We ran PBEsol on HSE06 geometries on the titanium–oxygen complex (Ti(Hf)–O(i)) in monoclinic HfO2 (space group P21/c) (charge -1, spin 1/2, about C1 symmetry, nucleus: O with 3 Hf at 2.05 to 2.10 Å, 4.43 Å from the atom with the most spin) (remark: this charge is never the stable one) and found that its isotropic ¹⁷O HFCC is -4.98 MHz, its anisotropic ¹⁷O hyperfine coupling constant b (A∥ = a + 2b) is -4.50 MHz and its Voronoi spin population of the atom is 0.028 electrons. When the gallium–gallium complex (GaAl–GaAl) in alpha-Al2O3 (charge -1, spin 1/2, about C1 symmetry, nucleus: O with 3 Al at 1.81 to 1.92 Å and 1 Ga at 2.00 Å, 2.0 Å from the atom with the most spin) is calculated with DD-PBE0 on HSE06 geometries (remark: this charge is never the stable one), the isotropic ¹⁷O HFCC is -173 MHz, the anisotropic ¹⁷O hyperfine coupling constant b (A∥ = a + 2b) is -16.4 MHz, the ¹⁷O quadrupole coupling constant is 1.89 MHz and the Voronoi spin population of the atom is 0.108 electrons.